DFT results

compound	space group	system	method	remark	result
cleavage of the Si–Si bond in the Si cluster model Si(OH)$_3$-SiH$_3$ by HF in water	-	2 further explicit waters, etchant at 1 mol/L, associative path	ωB97M-V/C-PCM//B3LYP-D4	this method missed its lab check	free energy of the pre-reaction complex with respect to the isolated reactants at 25 °C 23.0 kJ mol⁻¹; free energy of TS1 with respect to the isolated reactants at 25 °C (Si–F formation with 2 H transfers) 70.4 kJ mol⁻¹; free energy ΔG of the reaction intermediate referenced to infinitely separated reactants (adduct, 25 °C) 60.2 kJ mol⁻¹; Gibbs free energy of TS2 (Si–Si cleavage with 2 H transfers) relative to the separated reactants at 25 °C 96.6 kJ mol⁻¹; Gibbs free energy of the product complex relative to the separated reactants at 25 °C -117.4 kJ mol⁻¹
asymmetric 48.2° grain boundary (5 -7 1)/(-1 -1 1) (Σ15) in L12 Zr3Al	-	-	PBEsol + Landauer transport	the same calculation in r2SCAN missed its lab check on pure metals' clean boundaries	resistance-area product 2.72 fΩ m²; ⟨R⟩ for electrons impinging from the (5 $\bar{7}$ 1) grain 58.4 %; ⟨R⟩ for electrons impinging from the ($\bar{1}$ $\bar{1}$ 1) grain 56.7 %; G/A (Landauer) 0.2119 ×10¹⁵ S/m²
Hf$_{0.5}$Zr$_{0.5}$O$_2$:La (Pca2₁, 12.5% cation-site substitution, 3.12% of O sites vacant for charge balance)	-	(111) film at +2% biaxial strain, one quasi-random Hf14Zr14La4O62 cell, single domain, axis 1 the long one and 3 along the polarization as counted from fluorite	LDA	not checked against measurements; the polar phase is strongly distorted	stiffness tensor element c$_{11}$ 279 GPa; stiffness tensor element c$_{22}$ 344 GPa; stiffness tensor element c$_{33}$ 354 GPa; stiffness tensor element c$_{23}$ 123 GPa; stiffness tensor element c$_{13}$ 105 GPa; stiffness tensor element c$_{12}$ 105 GPa
the reaction H2* → 2 H* on Ir(111) precovered with 6.8 I per nm²	-	1.03 nm² cell	rev-vdW-DF2	this method missed its lab check on clean surfaces' barriers; an adsorbed state may be short-lived; getting through the layer probably has a higher barrier; no saddle was found on the path	ΔE$_{max}$ of the proposed path vs. adsorbed reactant 0.22 eV
gas-phase dissociative ionization e⁻ + MoCl2(PMe3) → MoCl(PMe3)⁺ + Cl + 2 e⁻	-	-	r2SCAN-D4//ωB97X-D3(BJ)	not checked against measurements	0 K thermochemical threshold energy 10.49 eV
hydrogenated amorphous silicon carbide (SiC:H) with 42% H (modelled as Si40C44H60)	-	one HCl molecule, at one cell's lowest site, centred 2.25 Å from the nearest atom of the undisturbed glass, closest contact H to C 1.79 Å	r2SCAN on r2SCAN+rVV10 geometries	not checked against measurements; the glass is a bond-switching model; for the intact gas, which may also react with the glass	solution energy E$_{sol}$ (gas-phase reference, negative = bound) 0.13 eV
a 4-atom Pd cluster on Co(0001)	-	lowest flat-lying form	RPBE	-	shortest Pd-Pd internuclear distance in the cluster 2.77 Å; shortest bond length to surface Co 2.52 Å; Q$_{Bader}$ of the cluster -0.78 e; net Hirshfeld spin moment of the cluster 1.2 μB; cluster–substrate binding energy excluding the relaxation of the detached cluster (positive = bound) 7.78 eV
HfF$_4$(100) with a single HfF$_4$ unit added	-	reaction HfCl2* + F* + HCl(g) → HfCl3* + HF(g) at the added Hf atom (originally bonded to 6 F), 1.52 nm² cell	r2SCAN+rVV10	not checked against measurements	ΔE$_{uptake}$ of the ligand 0.31 eV
Ta$_2$N	P$\bar{3}$m1	randomly distributed substitutional Cl on N sites, 3.0 per 100 lattice sites, or 9% of the N sites, atoms at rest, averaged over directions	PBEsol + Kubo-Greenwood	not checked against measurements; many defects may have changed form on relaxing	ρ$_0$ 57.1 μΩ-cm; residual electrical resistivity normalized by defect concentration 19 μΩ cm per % of sites
S-substituted GaN (P63mc, N-site dopant fraction 2.78%, dopant concentration 1.2×10²¹ cm⁻³)	-	periodic array of neutral dopants, at the undoped r2SCAN lattice, no spin-orbit coupling	r2SCAN	not checked against measurements	doped-to-undoped band velocity ratio at the Fermi surface, corrected for supercell band folding 0.99; retained spectral weight (unfolded band, Fermi surface) 96 %; S contribution to the band at the Fermi level 0.8 %; band weight on replaced host atom (undoped, at FS) 1.8 %
4H-SiC	P6$_3$mc	N$_{\mathrm{C}}$-As$_{\mathrm{Si}}$ associate, 4H polytype, charge +1, spin 1/2, on the hexagonal site of C and the quasi-cubic site of Si, about Cs symmetry, nucleus: As with 3 C at 1.92 Å, part of the defect and with the most spin	DD-PBE0 on HSE06 geometries	-	arsenic-75 quadrupolar coupling constant C$_Q$ -23.3 MHz; spin-up minus spin-down electron count in the atom's Voronoi cell 0.372 electrons
H-decorated O vacancy near the interface of amorphous Al$_2$O$_3$ on amorphous InGaZnO$_4$	-	0.2 Å into the amorphous InGaZnO4 from interface 1	HISS	one site in one model; not checked against measurements	energy gain on capture of a free H atom (positive if bound) without change of the charge state +1 3.63 eV; binding energy of H relative to a free H atom (positive if bound), Fermi level at the CBM of amorphous InGaZnO$_4$ 2.78 eV
gas-phase dissociative ionization e⁻ + GaMe(OMe) → GaMe⁺ + OCH3 + 2 e⁻	-	-	B2GP-PLYP-D3(BJ)//ωB97X-D3(BJ)	not checked against measurements	0 K thermochemical threshold energy 10.14 eV
amorphous Ga-Zn oxide (Ga:Zn = 1:1)	-	Zn atom (bonded to 4 O; 3.86 Å from the defect) at an O vacancy (charge +2; the missing O was bonded to 2 Ga and 1 Zn; nearest metals Zn at 2.7 Å, Ga at 2.7 Å, Ga at 3.1 Å, Zn at 3.7 Å and Ga at 3.8 Å)	LAK on r2SCAN geometries	such values missed their lab check; a learned potential made the glass	⁶⁷Zn NMR quadrupolar coupling parameter C_Q 19.3 MHz
unsupported (110) nanosheet comprising 6 cationic layers of t-ZrO$_2$ (P42/nmc)	-	indexed on a 3.6 × 3.6 × 5.2 Å cell, at +3% biaxial strain, bare, held to its symmetry	r2SCAN on r2SCAN+rVV10 geometries	not checked against measurements	energy of the equally strained parent crystal relative to the unstrained bulk monoclinic (P21/c) phase 135.5 meV per cation
ZrO$_2$:Fe (Pca2₁, 6.25% cation-site substitution, 1.56% of O sites vacant for charge balance)	-	stress-free, one quasi-random Zr30Fe2O63 cell	HSE06	-	⟨ε^S⟩, static relative permittivity 26.1; static dielectric constant along the long a axis at fixed strain 21.4; static dielectric tensor component ε$_{22}$ at constant strain 27.0; static dielectric tensor component ε$_{33}$ at fixed strain, with 3 along the polar axis c 29.9
O⁻ + TiF$_2$⁺ ion-pair channel of gas-phase TiOF$_2$ under electron impact	-	-	r2SCAN-D4//ωB97X-D3(BJ)	not checked against measurements	0 K thermochemical threshold energy 13.34 eV
EtOH adsorbed on θ-TaN(0001), with a full layer of NH in the places of the next N	-	coverage 1.12 per nm², intact	rev-vdW-DF2	not checked against measurements; an idealized termination	adsorption energy (negative if bound) -0.39 eV
reaction Mo((CH3)3CN)2(N(CH3)2)2* + H* → Mo((CH3)3CN)2(N(CH3)2)* + HN(CH3)2* on Si-terminated tetragonal MoSi2(112)	-	-	rev-vdW-DF2	this method missed its lab check; the barrier may be far too high, as the path may not begin at the reactant's lowest pose	E$_{TS}$ − E$_{IS}$, with the reactants adsorbed separately as the initial state 1.59 eV
two-atom system of uncharged Tc and I in free space	-	lowest electronic state found, relative to the separate atoms	scalar-relativistic LDA	not checked against measurements	pair interaction energy at an interatomic distance of 1.4 Å 47.65 eV; pair interaction energy at an interatomic distance of 1.5 Å 30.16 eV; pair interaction energy at an interatomic distance of 1.6 Å 18.63 eV; pair interaction energy at an interatomic distance of 1.8 Å 5.168 eV; pair interaction energy at an interatomic distance of 2 Å -0.718 eV; pair interaction energy at an interatomic distance of 2.2 Å -3.043 eV
Al replacing W at the (114)[1$\bar{1}$0] STGB in C11b WSi$_2$	-	substituting on the most open W site, one solute atom per 0.82 nm²	r2SCAN	not checked against measurements	bulk-to-segregation-site energy difference for the solute, substitutional in bulk WSi$_2$ as reference (negative = exothermic segregation) -1.51 eV
Pd$_2$Si	P$\bar{6}$2m	freestanding 0.32-nm-thick (11$\bar{2}$0)-oriented thin film, 5 atomic layers, unlike faces with the top one Pd-terminated and cut 0.44 Å above the next Pd layer, 300 K, current along [0001], by projection on atomic spheres	r2SCAN	-	fraction of the ballistic conductance carried by layer 1 from the top (Pd) 10.8 %; fraction of the ballistic conductance carried by layer 2 from the top (Pd) 28.3 %; fraction of the ballistic conductance carried by layer 3 from the top (Pd) 21.9 %; fraction of the ballistic conductance carried by layer 4 from the top (Si) 18.1 %; fraction of the ballistic conductance carried by layer 5 from the top (Pd) 20.8 %
the gas-phase dissociative ionization e⁻ + PtS → Pt⁺ + S + 2 e⁻	-	-	CCSD(T)//ωB97X-D3(BJ)	not checked against measurements; a large triples correction; includes a large, rough spin-orbit shift	0 K thermochemical threshold energy 12.86 eV
Si(001)-(2×1):H with rebonded SB steps	-	reaction H* + H* → H2(g) (recombinative desorption) at the two atoms of the upper terrace's last dimer (Si-H and Si-H), 4.73 nm² cell	HSE06-D3(BJ)//r2SCAN+rVV10 with a ωB97M-V cluster correction	r2SCAN+rVV10 missed its lab check on barriers; a bare dimer is flat rather than buckled in some state	E$_a$ 2.80 eV; barrier for the back reaction of the adsorbed products 0.60 eV
amorphous TiO2 with 4.1 OH per nm²	-	MoOCl4 adsorbed, 1.46 nm² cell, gas at 10 Pa	transition-state theory on ωB97M-V//r2SCAN+rVV10	not checked against measurements; one patch of a glass that a learned potential made	log10 θ$_{eq}$ of the intact molecule at 250 °C, neglecting reactions -2.5
gaseous RuCl3(OH)⁺	-	doublet, cation of: trichloro(hydroxo)ruthenium	r2SCAN-D4//ωB97X-D3(BJ)	-	ΔE$_{elec}$ (quartet − doublet) 0.19 eV
SiH$_3$N(CH$_3$)$_2$* → SiH$_2$N(CH$_3$)$_2$* + H* on Mo(110)	-	-	rev-vdW-DF2	not checked against measurements	ΔE of reaction with adsorbates at infinite separation -0.31 eV
gas-phase dissociative electron attachment e⁻ + nPrCOOH → CH3CH2CHC(O)OH + H⁻	-	parent molecule: butyric acid	PBE0-D3(BJ)//ωB97X-D3(BJ)	not checked against measurements	0 K thermochemical threshold energy 3.20 eV
BF3 adsorbed on α-cristobalite SiO2(101) with 2.4 OSiMe3 and 2.4 OH per nm²	-	coverage 0.61 per nm², intact	ωB97M-V//r2SCAN+rVV10	not checked against measurements; distant slab atoms move, so it may depend on the cell's size; one of several forms of this termination	adsorption energy (negative if bound) -0.60 eV
amorphous Ga-Zn mixed oxide with a molar Ga-to-Zn ratio of 2:1	-	Ga atom (neighbours O at 1.83, 1.84 and 1.91 Å; H at 1.55 Å; nearest metal Zn at 3.05 Å; 1.55 Å from the defect) at an O vacancy holding two H (charge 0; as two H on metals; the missing O was bonded to 3 Ga; nearest metals Ga at 1.9 Å, Ga at 2.0 Å, Ga at 2.4 Å, Ga at 3.3 Å and Ga at 3.4 Å)	r2SCAN	such values missed their lab check; a learned potential made the glass	quadrupole interaction constant C_Q of the ⁷¹Ga nucleus -18.5 MHz; quadrupole asymmetry parameter η 0.76
filled skutterudite BaRu$_4$Sb$_{12}$	-	r2SCAN structure	HSE06	-	ρλ at constant λ 69.2 ×10⁻¹⁶ Ω m²
h-BN-like bulk GaN (layers kept flat) with 2.08% cation-site Mg and 2.08% anion-site O substitution	-	stress-free, one quasi-random Ga47MgN47O cell	PBEsol	not checked against measurements	energy relative to the wurtzite phase 447.0 meV per formula unit